Simulation summary

We ran r2SCAN+rVV10//rev-vdW-DF2 on SiH3SiHSiH3 adsorbed on Si-terminated tetragonal MoSi2(112) precovered with 16.9 Si per nm² (1.24 nm² cell) (remark: the same calculation in rev-vdW-DF2 missed its lab check on clean surfaces; the surface itself rearranges; the layer rearranges into a lower form than its reference; the layer has a lower arrangement that the search missed) and found that its E_form using SiH4 gas and H2 gas as references is -1.23 eV and its change in adsorption energy relative to the clean surface (positive = weaker binding) is -0.13 eV.
We ran RPBE on rescaled r2SCAN geometries on the P interstitial (P_i) in Cu (copper) in Fm-3m (under 1 bar of P2, if no compound forms) (remark: not checked against measurements) and found that its log₁₀ solubility of P (P/host atomic ratio) at 100 °C is -24.0, its log₁₀ solubility of P (P/host atomic ratio) at 400 °C is -15.0 and its log₁₀ solubility of P (P/host atomic ratio) at 800 °C is -10.7.